Computed values

crystal, space group, system, method, remark, result
zinc-blende ZnS, F-43m, "Sc on Zn's site, in the growth that favours it most, with chemical potentials relative to the elements of -2.56 eV for Sc and 0 eV for Zn", r2SCAN with HSE06 band edges, not checked against measurements, defect formation energy at the valence band maximum (q = +1) -0.96 eV; defect formation energy at the valence band maximum (q = -1) 5.62 eV; formation energy ΔE_f with the Fermi level at the center of the bandgap 0.73 eV
ordered Ga₀.₅Al₀.₅Sb, No. 115, "H substitutional on Sb, ordered phase of the alloy, optimal growth conditions for incorporation, chemical potentials of -0.71 eV (H) and -0.41 eV (Sb) relative to their elemental references", r2SCAN+rVV10 with HSE06 band edges, the defect may not keep this charge in a larger cell; an unsure finite-size correction; not checked against measurements, defect formation energy at the valence band maximum (q = -3) 6.45 eV
ordered Ga₀.₈₇₅Al₀.₁₂₅As, No. 216, "Rh substitutional on Ga, ordered alloy, Wyckoff position 4a, neighbors: 4 As, mean distance 2.46 Å, optimal growth conditions for incorporation on this site, element-referenced chemical potentials Rh: -1.3 eV, Ga: -0.68 eV", r2SCAN with HSE06 band edges, not checked against measurements, defect formation energy at the valence band maximum (q = +2) 1.96 eV; defect formation energy at the valence band maximum (q = +1) 2.00 eV; defect formation energy at the valence band maximum (q = 0) 2.62 eV; defect formation energy at the valence band maximum (q = -1) 3.48 eV; defect formation energy at the valence band maximum (q = -2) 4.89 eV; formation energy ΔE_f with the Fermi level at the center of the bandgap 2.62 eV
ordered Mg₀.₅Zn₀.₅Se, No. 115, "Ru substitutional on Zn, ordered phase of the alloy, optimal growth conditions for incorporation, chemical potentials of 0 eV (Ru) and -0.83 eV (Zn) relative to their elemental references", r2SCAN+rVV10 with HSE06 band edges, not checked against measurements, defect formation energy at the valence band maximum (q = +2) 0.85 eV; defect formation energy at the valence band maximum (q = +1) 1.44 eV; defect formation energy at the valence band maximum (q = 0) 2.54 eV; defect formation energy at the valence band maximum (q = -1) 4.84 eV; formation energy ΔE_f with the Fermi level at the center of the bandgap 2.54 eV
luzonite-type Ga₀.₇₅Al₀.₂₅As, -, "interstitial C atom, ordered phase of the alloy, optimal growth conditions for incorporation, C chemical potential 0 eV relative to its elemental reference", r2SCAN with HSE06 band edges, a lower state may be missing; not checked against measurements, defect formation energy at the valence band maximum (q = +2) 4.39 eV; defect formation energy at the valence band maximum (q = +1) 4.23 eV; defect formation energy at the valence band maximum (q = 0) 4.59 eV; defect formation energy at the valence band maximum (q = -1) 5.61 eV; defect formation energy at the valence band maximum (q = -2) 7.36 eV; formation energy ΔE_f with the Fermi level at the center of the bandgap 4.59 eV
cristobalite-like GeSe2, I-42d, "Au on Ge's site, in the growth that favours it most, with chemical potentials relative to the elements of -0.18 eV for Au and -0.9 eV for Ge", r2SCAN+rVV10 with HSE06 band edges, not checked against measurements, defect formation energy at the valence band maximum (q = +3) 1.83 eV; defect formation energy at the valence band maximum (q = +2) 1.46 eV; defect formation energy at the valence band maximum (q = +1) 1.51 eV; defect formation energy at the valence band maximum (q = 0) 1.88 eV; defect formation energy at the valence band maximum (q = -1) 2.58 eV; defect formation energy at the valence band maximum (q = -2) 4.31 eV
tetragonal BaTiO3, P4mm, "Si on O's site, on the 1b site with 2 Ti neighbours at a mean 2.05 Å, in the growth that favours it most, with chemical potentials relative to the elements of -0.73 eV for Si and -5.08 eV for O", r2SCAN with HSE06 band edges, the perfect host is probably unstable at 0 K; a lower state may be missing; not checked against measurements, defect formation energy at the valence band maximum (q = +2) -1.53 eV
zinc-blende AlSb, -, "Er substitutional on Al, at the chemical-potential limit giving the lowest formation energy, Δμ(Er) = -2.17 eV, Δμ(Al) = 0 eV (elemental references)", r2SCAN+rVV10 with HSE06 band edges, the defect may not keep this charge in a larger cell; the guest's 4f shell is frozen; not checked against measurements, defect formation energy at the valence band maximum (q = +1) 2.12 eV
ordered AlSb₀.₁₂₅As₀.₈₇₅, No. 216, "interstitial Ni atom, ordered phase of the alloy, optimal growth conditions for incorporation, Ni chemical potential -0.8 eV relative to its elemental reference", r2SCAN with HSE06 band edges, a lower state may be missing; the defect may not keep this charge in a larger cell; not checked against measurements, defect formation energy at the valence band maximum (q = -1) 4.07 eV
ZrO₂, No. 137, "Ca substitutional on Zr, at the chemical-potential limit giving the lowest formation energy, Δμ(Ca) = -5.7 eV, Δμ(Zr) = -8.96 eV (elemental references)", r2SCAN with HSE06 band edges, not checked against measurements, defect formation energy at the valence band maximum (q = 0) 2.68 eV
ordered In₀.₂₅Al₀.₇₅P, No. 215, "Cu substitutional on Al, ordered phase of the alloy, optimal growth conditions for incorporation, chemical potentials of -0.08 eV (Cu) and -1.28 eV (Al) relative to their elemental references", r2SCAN with HSE06 band edges, not converged with the cell's size; not checked against measurements, defect formation energy at the valence band maximum (q = +1) 1.76 eV
PbZrO3, Pbam, "Ge on Zr's site, in the growth that favours it most, with chemical potentials relative to the elements of -3.59 eV for Ge and -9.04 eV for Zr", r2SCAN with HSE06 band edges, not checked against measurements, defect formation energy at the valence band maximum (q = +4) -1.06 eV; defect formation energy at the valence band maximum (q = +3) -0.25 eV; defect formation energy at the valence band maximum (q = +2) -0.17 eV; defect formation energy at the valence band maximum (q = 0) 0.72 eV; defect formation energy at the valence band maximum (q = -1) 4.65 eV; defect formation energy at the valence band maximum (q = -2) 7.24 eV
tellurobismuthite (Bi₂Te₃), -, "Sb substitutional on Bi, at the chemical-potential limit giving the lowest formation energy, Δμ(Sb) = 0 eV, Δμ(Bi) = -0.34 eV (elemental references)", r2SCAN+rVV10 with HSE06 band edges, not checked against measurements, defect formation energy at the valence band maximum (q = 0) 0.01 eV; formation energy ΔE_f with the Fermi level at the center of the bandgap 0.01 eV
antimonselite (Sb₂Se₃), -, "As substitutional on Se, Wyckoff position 4c, coordinated by 5 Sb at an average distance of 3.00 Å, most favourable growth conditions, Δμ_As = 0 eV and Δμ_Se = -0.44 eV relative to the elemental phases", r2SCAN+rVV10 with HSE06 band edges, not checked against measurements, defect formation energy at the valence band maximum (q = +4) -0.69 eV; defect formation energy at the valence band maximum (q = +3) -0.15 eV; defect formation energy at the valence band maximum (q = +2) 0.78 eV; defect formation energy at the valence band maximum (q = +1) 0.64 eV; defect formation energy at the valence band maximum (q = -1) 1.29 eV; formation energy ΔE_f with the Fermi level at the center of the bandgap 0.58 eV
wurtzite ZnO, P63mc, "Ru on Zn's site, in the growth that favours it most, with chemical potentials relative to the elements of 0 eV for Ru and -1.49 eV for Zn", r2SCAN with HSE06 band edges, an unsure finite-size correction; not checked against measurements, defect formation energy at the valence band maximum (q = +3) -1.59 eV